Within r²SCAN, Sc2CoP (P2_1/m, no. 11) is found to have a real dielectric function ε1(633 nm) of -0.34 and an imaginary permittivity ε″ at 633 nm of 24.
Within r²SCAN, Pt2GaSi2 (P63/mmc) is found to have a real dielectric function ε1(633 nm) of -1.9 and an imaginary permittivity ε″ at 633 nm of 9.4.
Within r²SCAN, Hf2FeCu (Fm-3m, no. 225) is found to have a real dielectric function ε1(633 nm) of -0.23 and an imaginary permittivity ε″ at 633 nm of 17.
Pt2GeSi (Pmc2_1, no. 26) was studied in r²SCAN, where its real dielectric function ε1(633 nm) equals 9.1 and its imaginary permittivity ε″ at 633 nm equals 17.
Within r²SCAN, Hf2IrB2 (P4/mbm, no. 127) is found to have a real dielectric function ε1(633 nm) of 2.3 and an imaginary permittivity ε″ at 633 nm of 18.
Y8Sn3AsTe4 (R-3m, no. 166) was studied in r²SCAN+rVV10, where its real dielectric function ε1(633 nm) equals 6.1 and its imaginary permittivity ε″ at 633 nm equals 11.
Nb3V3B4 (Amm2, no. 38) was studied in r²SCAN, where its real dielectric function ε1(633 nm) equals 2.8 and its imaginary permittivity ε″ at 633 nm equals 25.
Within r²SCAN, Rh2ZnAl8 (C2/m, no. 12) is found to have a real dielectric function ε1(633 nm) of 2.0 and an imaginary permittivity ε″ at 633 nm of 32.
Within r²SCAN, Ti4Ir5In (P4/mmm, no. 123) is found to have a real dielectric function ε1(633 nm) of 13 and an imaginary permittivity ε″ at 633 nm of 18.
Within r²SCAN, Y2MgAl2 (P4/mbm, no. 127) is found to have a real dielectric function ε1(633 nm) of -3.7 and an imaginary permittivity ε″ at 633 nm of 16.
Ca3Ag4Si4 (Immm, no. 71) was studied in r²SCAN, where its real dielectric function ε1(633 nm) equals -1.7 and its imaginary permittivity ε″ at 633 nm equals 9.2.
Within r²SCAN+rVV10, Cu3SbTe4 (I-42m, no. 121) is found to have a real dielectric function ε1(633 nm) of 10 and an imaginary permittivity ε″ at 633 nm of 12.
Zr2VPdN (P4/mmm) was studied in r²SCAN, where its real dielectric function ε1(633 nm) equals 5.3 and its imaginary permittivity ε″ at 633 nm equals 21.
Y2NiAl2 (Immm, no. 71) was studied in r²SCAN, where its real dielectric function ε1(633 nm) equals -1.7 and its imaginary permittivity ε″ at 633 nm equals 16.
ScZr2Al (Cmcm, no. 63) was studied in r²SCAN, where its real dielectric function ε1(633 nm) equals 0.32 and its imaginary permittivity ε″ at 633 nm equals 22.
Within r²SCAN+rVV10, Y4GeSbTe2 (P2/m, no. 10) is found to have a real dielectric function ε1(633 nm) of 8.5 and an imaginary permittivity ε″ at 633 nm of 10.
Ti2GeH (I4/mcm, no. 140) was studied in r²SCAN, where its real dielectric function ε1(633 nm) equals 4.1 and its imaginary permittivity ε″ at 633 nm equals 20.
La8Mg2Zn (C2/m) was studied in r²SCAN, where its real dielectric function ε1(633 nm) equals -14 and its imaginary permittivity ε″ at 633 nm equals 24.
Within r²SCAN, Sr3Pd2Ag3 (Cmcm, no. 63) is found to have a real dielectric function ε1(633 nm) of -4.5 and an imaginary permittivity ε″ at 633 nm of 12.
MgVRh (I4/mmm, no. 139) was studied in r²SCAN, where its real dielectric function ε1(633 nm) equals -2.7 and its imaginary permittivity ε″ at 633 nm equals 33.
SmNiSi3 (Cmmm) was studied in r²SCAN, where its real dielectric function ε1(633 nm) equals 7.4 and its imaginary permittivity ε″ at 633 nm equals 21.
Within r²SCAN, CrZn6 (Fm-3m, no. 225) is found to have a real dielectric function ε1(633 nm) of -3.3 and an imaginary permittivity ε″ at 633 nm of 31.
MgZrRh2 (P4/mmm, no. 123) was studied in r²SCAN, where its real dielectric function ε1(633 nm) equals 0.52 and its imaginary permittivity ε″ at 633 nm equals 20.
Within r²SCAN, YRuSb (Pnma, no. 62) is found to have a real dielectric function ε1(633 nm) of 6.9 and an imaginary permittivity ε″ at 633 nm of 15.
Within r²SCAN, ScZrInAl (P4mm, no. 99) is found to have a real dielectric function ε1(633 nm) of 2.2 and an imaginary permittivity ε″ at 633 nm of 17.
Within r²SCAN, Mg2Pd4Zn3 (C2/m) is found to have a real dielectric function ε1(633 nm) of -13 and an imaginary permittivity ε″ at 633 nm of 11.
Y2IrGe2 (C2/m, no. 12) was studied in r²SCAN, where its real dielectric function ε1(633 nm) equals 6.8 and its imaginary permittivity ε″ at 633 nm equals 16.
Within r²SCAN, ErRh3Si2 (Imma, no. 74) is found to have a real dielectric function ε1(633 nm) of 3.9 and an imaginary permittivity ε″ at 633 nm of 21.
MgSnTe2 (R-3m, no. 166) was studied in r²SCAN+rVV10, where its real dielectric function ε1(633 nm) equals 29 and its imaginary permittivity ε″ at 633 nm equals 11.
Within r²SCAN, Y2Pt4CuSi3 (P-4m2, no. 115) is found to have a real dielectric function ε1(633 nm) of -1.2 and an imaginary permittivity ε″ at 633 nm of 15.
Within r²SCAN, MgHf3Co4 (R-3m, no. 166) is found to have a real dielectric function ε1(633 nm) of 9.4 and an imaginary permittivity ε″ at 633 nm of 19.
Within r²SCAN, Y4CuZn2Al (R-3m, no. 166) is found to have a real dielectric function ε1(633 nm) of 3.4 and an imaginary permittivity ε″ at 633 nm of 18.